| crystal | case | functional | remark | result |
|---|---|---|---|---|
| HNMe2 adsorbed on Ru(0001), with a quarter layer of O in hcp hollows (2×2) | coverage 0.99 per nm², intact | r2SCAN+rVV10 | - | deformation energy of the surface 0.09 eV; deformation energy of the adsorbate 0.06 eV; interaction energy of the deformed adsorbate and surface -1.82 eV; E<sub>c</sub>^nl contribution to E<sub>ads</sub> -0.42 eV |
| bare Cu(110) with adsorbed AlMe2Cl | coverage 0.93 per nm², intact | r2SCAN+rVV10 | - | deformation energy of the surface 0.12 eV; deformation energy of the adsorbate 1.59 eV; interaction energy of the deformed adsorbate and surface -3.73 eV; E<sub>c</sub>^nl contribution to E<sub>ads</sub> -0.52 eV |
| SiH<sub>2</sub>Cl<sub>2</sub> on 1 ML CH<sub>3</sub>-capped Si(111) (one CH<sub>3</sub> atop each top Si) | coverage 0.87 per nm², intact | r2SCAN+rVV10 | - | deformation energy of the surface 0.00 eV; deformation energy of the adsorbate 0.00 eV; interaction energy of the deformed adsorbate and surface -0.27 eV; E<sub>c</sub>^nl contribution to E<sub>ads</sub> -0.18 eV; change in zero-point vibrational energy on adsorption 0.01 eV; harmonic wavenumber of the highest-frequency adsorbate mode 2278 cm^-1 |
| AlCl3 adsorbed on the bare a-Al2O3 surface (a = amorphous) | coverage 0.90 × 10¹⁴ cm⁻², molecular state | r2SCAN+rVV10 | partly dissociated, with a bond stretched by over 18%; one small patch, and a learned potential made the glass; a bond of the surface opens | deformation energy of the surface 2.69 eV; deformation energy of the adsorbate 2.95 eV; interaction energy of the deformed adsorbate and surface -9.18 eV; E<sub>c</sub>^nl contribution to E<sub>ads</sub> -0.28 eV; change in zero-point vibrational energy on adsorption 0.05 eV; harmonic wavenumber of the highest-frequency adsorbate mode 671 cm^-1 |
| CH<sub>4</sub> adsorbed on the fluorinated wurtzite ZnO(10-10) surface with a surface F density of 11.9 nm⁻² | coverage 0.75 per nm², intact | r2SCAN+rVV10 | the surface is metastable, as it has a lower form | deformation energy of the surface 0.01 eV; deformation energy of the adsorbate 0.00 eV; interaction energy of the deformed adsorbate and surface -0.23 eV; E<sub>c</sub>^nl contribution to E<sub>ads</sub> -0.13 eV; change in zero-point vibrational energy on adsorption 0.03 eV; harmonic wavenumber of the highest-frequency adsorbate mode 3152 cm^-1 |
| atomic F adsorbed on clean Ti(0001) | coverage 0.84 per nm² | r2SCAN+rVV10 | the slab's magnetism is unchecked; the slab's magnetism is probably much exaggerated | deformation energy of the surface 0.05 eV; interaction energy of the deformed adsorbate and surface -6.63 eV; E<sub>c</sub>^nl contribution to E<sub>ads</sub> -0.08 eV; change in zero-point vibrational energy on adsorption 0.05 eV; harmonic wavenumber of the highest-frequency adsorbate mode 410 cm^-1 |
| SiCl4 adsorbed on bare θ-TaN(0001), ending in Ta | coverage 1.12 per nm², intact | r2SCAN+rVV10 | the surface is metastable, as it has a lower form; at best metastable, as a reacted form is lower in r2SCAN+rVV10 | deformation energy of the surface 0.12 eV; deformation energy of the adsorbate 0.04 eV; interaction energy of the deformed adsorbate and surface -0.95 eV; E<sub>c</sub>^nl contribution to E<sub>ads</sub> -0.55 eV; change in zero-point vibrational energy on adsorption 0.01 eV; harmonic wavenumber of the highest-frequency adsorbate mode 582 cm^-1 |
| O3 adsorbed on bare rutile TiO2(110) | coverage 0.87 per nm², intact | r2SCAN+rVV10 | the gap nearly closes, so it's sensitive to the cell and method | deformation energy of the surface 0.17 eV; deformation energy of the adsorbate 0.04 eV; interaction energy of the deformed adsorbate and surface -1.11 eV; E<sub>c</sub>^nl contribution to E<sub>ads</sub> -0.25 eV; change in zero-point vibrational energy on adsorption 0.05 eV; harmonic wavenumber of the highest-frequency adsorbate mode 1118 cm^-1 |